Task: estimate the hybrid DFT (HSE06) result for N2 Nb1 Ti1 (space group P4/mmm, tetragonal) (+1.6% biaxial strain in the (001) plane) (remark: doubtful).
Answer: total energy per atom referenced to zero strain 11.80 meV per atom

Q: What does CHGNet 0.3.0 (machine-learned potential) give for Co1 Ru5 Sn6 (space group C2/m, monoclinic) (-2.4% biaxial strain in the (001) plane)?
A: The total energy per atom referenced to zero strain is 6.856 meV per atom and the half-trace of the in-plane stress tensor (compression negative) is -2.351 GPa.

Q: What does SevenNet-l3i5 (machine-learned potential) give for cubic perovskite potassium nickel trifluoride (+0.75% biaxial strain in the (001) plane)?
A: The total energy per atom referenced to zero strain is 0.712 meV per atom and the half-trace of the in-plane stress tensor (compression negative) is 1.111 GPa.

Q: What does SevenNet-l3i5 (machine-learned potential) give for Er1 Ir1 Si3 (space group I4mm, tetragonal) (-0.8% uniaxial strain along [001])?
A: The total energy per atom referenced to zero strain is 0.252 meV per atom and the uniaxial normal stress (compression negative) is -0.617 GPa.

Task: estimate the DFT (r2SCAN) result for Cl6 Cu1 In1 Ti1 (space group P312, trigonal) (+1.5% biaxial strain in the (0001) plane, other dimensions held).
Answer: total energy per atom referenced to zero strain 1.598 meV per atom and half-trace of the in-plane stress tensor (compression negative) 0.875 GPa

Q: What does PET-OMat-S (machine-learned potential) give for Ag1 La4 S7 (space group C2/m, monoclinic) (+2.4% biaxial strain in the (010) plane)?
A: The total energy per atom referenced to zero strain is 7.898 meV per atom and the half-trace of the in-plane stress tensor (compression negative) is 2.003 GPa.

Q: What does Vashishta (force field) give for 36H-SiC (space group P3m1) (-0.5% biaxial strain in the (0001) plane)?
A: The total energy per atom referenced to zero strain is 0.739 meV per atom and the half-trace of the in-plane stress tensor (compression negative) is -2.325 GPa.

Task: estimate the r2SCAN+rVV10 result for Li2Si3O7 (lithium trisilicate) (space group Pbcm, orthorhombic) (-1.6% uniaxial strain along [100]).
Answer: total energy per atom referenced to zero strain 0.843 meV per atom and uniaxial normal stress (compression negative) -1.412 GPa

Task: estimate the PET-OMat-S (machine-learned potential) result for TaAs (tantalum arsenide) (space group I4_1md, tetragonal) (-1% uniaxial strain along [100]).
Answer: total energy per atom referenced to zero strain 0.932 meV per atom and uniaxial normal stress (compression negative) -1.737 GPa

Q: What does DFT (r2SCAN) give for Ag1 P1 S1 (space group Pnma, orthorhombic) (+3% shear strain between [010] and [100])?
A: The total energy per atom referenced to zero strain is 0.284 meV per atom and the σ_shear is 0.154 GPa.

Q: What does MACE-MPA-0 (machine-learned potential) give for hexagonal perovskite barium nickelate (+1% biaxial strain in the (0001) plane)?
A: The total energy per atom referenced to zero strain is 1.911 meV per atom and the half-trace of the in-plane stress tensor (compression negative) is 2.232 GPa.

Q: What does SevenNet-0+D3(BJ) (machine-learned potential) give for S2 Se1 Te1 Zn4 (space group P3m1, trigonal) (+1% uniaxial strain along [0001])?
A: The total energy per atom referenced to zero strain is 0.563 meV per atom and the uniaxial normal stress (compression negative) is 0.807 GPa.

Task: estimate the EAM (force field) result for MoNiAg2Al6 (space group Amm2) (-3% uniaxial strain along [100]).
Answer: total energy per atom referenced to zero strain 3.288 meV per atom and uniaxial normal stress (compression negative) -1.751 GPa

Q: What does r2SCAN+D3(BJ) give for C2N4O4Te3 (space group C2/c) (-1.2% uniaxial strain along [010])?
A: The total energy per atom referenced to zero strain is 0.395 meV per atom and the uniaxial normal stress (compression negative) is -0.630 GPa.

Task: estimate the DFT (r2SCAN) result for YSi2 (yttrium disilicide) (space group P6/mmm, hexagonal) (+2% uniaxial strain along [0001]) (remark: doubtful).
Answer: total energy per atom referenced to zero strain 2.956 meV per atom

Q: What does PET-MAD-S 1.6 (machine-learned potential) give for In1 Ni2 (space group Cmcm, orthorhombic) (+3% uniaxial strain along [100], other dimensions held)?
A: The total energy per atom referenced to zero strain is 6.147 meV per atom and the uniaxial normal stress (compression negative) is 4.761 GPa.

Q: What does CHGNet 0.3.0+D3(BJ) (machine-learned potential) give for Sr2Ca2SiGe (space group Imma) (+3% biaxial strain in the (001) plane)?
A: The total energy per atom referenced to zero strain is 6.985 meV per atom and the half-trace of the in-plane stress tensor (compression negative) is 1.213 GPa.

Q: What does PET-OMat-S (machine-learned potential) give for 2H-YCuO2 (space group P6_3/mmc, hexagonal) (-4.5% biaxial strain in the (0001) plane)?
A: The total energy per atom referenced to zero strain is 41.60 meV per atom and the half-trace of the in-plane stress tensor (compression negative) is -10.10 GPa.

Q: What does DFT-PBEsol give for As4 Ga4 Hg1 Se1 (space group R3m, rhombohedral) (+3.6% uniaxial strain along [1-100], other dimensions held)?
A: The total energy per atom referenced to zero strain is 9.992 meV per atom and the uniaxial normal stress (compression negative) is 3.790 GPa.

Q: What does PET-OMat-S (machine-learned potential) give for Ni7 W6 (space group R-3m, rhombohedral) (+1% biaxial strain in the (0001) plane)?
A: The total energy per atom referenced to zero strain is 3.712 meV per atom and the half-trace of the in-plane stress tensor (compression negative) is 4.498 GPa.

Task: estimate the PET-MAD-S 1.6+D3(BJ) (machine-learned potential) result for Se5 Ti1 (space group Cmcm, orthorhombic) (+2.4% biaxial strain in the (010) plane, other dimensions held).
Answer: total energy per atom referenced to zero strain 9.544 meV per atom and half-trace of the in-plane stress tensor (compression negative) 2.540 GPa

Q: What does rigid-ion Morse (force field) give for zinc silicate-V (-1.2% biaxial strain in the (100) plane)?
A: The total energy per atom referenced to zero strain is 3.135 meV per atom and the half-trace of the in-plane stress tensor (compression negative) is -4.469 GPa.

Q: What does DFT (r2SCAN) give for Al1 B1 Cu4 Ga2 S8 (space group C2, monoclinic) (-0.5% biaxial strain in the (001) plane)?
A: The total energy per atom referenced to zero strain is 0.528 meV per atom and the half-trace of the in-plane stress tensor (compression negative) is -0.907 GPa.

Q: What does SevenNet-0 (machine-learned potential) give for Pt3 Ta1 (space group Pm-3m, cubic) (+1% biaxial strain in the (110) plane)?
A: The total energy per atom referenced to zero strain is 2.987 meV per atom and the half-trace of the in-plane stress tensor (compression negative) is 3.041 GPa.

Task: estimate the PET-MAD-S 1.6 (machine-learned potential) result for C5 Si2 Ti1 V2 (space group P3m1, trigonal) (+1% biaxial strain in the (0001) plane, other dimensions held).
Answer: total energy per atom referenced to zero strain 3.303 meV per atom and half-trace of the in-plane stress tensor (compression negative) 4.552 GPa

Task: estimate the PET-MAD-S 1.6 (machine-learned potential) result for La1 Na1 O6 Zr2 (space group R3, rhombohedral) (-2.25% uniaxial strain along [1-100], other dimensions held).
Answer: total energy per atom referenced to zero strain 5.463 meV per atom and uniaxial normal stress (compression negative) -5.909 GPa

Task: estimate the MACE-MPA-0 (machine-learned potential) result for La8 P4 S1 Se2 (space group C2/m, monoclinic) (-2.4% uniaxial strain along [010]).
Answer: total energy per atom referenced to zero strain 7.547 meV per atom and uniaxial normal stress (compression negative) -3.585 GPa

Task: estimate the SevenNet-l3i5 (machine-learned potential) result for B5 C1 Sm1 (space group P4mm, tetragonal) (-0.5% biaxial strain in the (001) plane).
Answer: total energy per atom referenced to zero strain 0.553 meV per atom and half-trace of the in-plane stress tensor (compression negative) -1.800 GPa

Task: estimate the PET-OMat-S (machine-learned potential) result for Al2 Ti2 W1 (space group C2/m, monoclinic) (+1.2% biaxial strain in the (001) plane).
Answer: total energy per atom referenced to zero strain 3.793 meV per atom and half-trace of the in-plane stress tensor (compression negative) 3.079 GPa

Q: What does DFT-PBEsol give for N-niobium pentoxide (space group C2/m, monoclinic) (-2.4% biaxial strain in the (001) plane) (remark: doubtful: the cell isn't fully relaxed)?
A: The total energy per atom referenced to zero strain is 19.94 meV per atom and the half-trace of the in-plane stress tensor (compression negative) is -9.402 GPa.

Task: estimate the DFT-PBEsol result for Ca3 Cu1 Rh1 (space group P2_1/m, monoclinic) (-0.8% biaxial strain in the (100) plane).
Answer: total energy per atom referenced to zero strain 0.839 meV per atom and half-trace of the in-plane stress tensor (compression negative) -0.605 GPa

Task: estimate the PET-OMat-S (machine-learned potential) result for Nb1 V2 W9 (space group Immm, orthorhombic) (+1.8% shear strain between [010] and [001]).
Answer: total energy per atom referenced to zero strain 1.474 meV per atom and σ_shear 1.688 GPa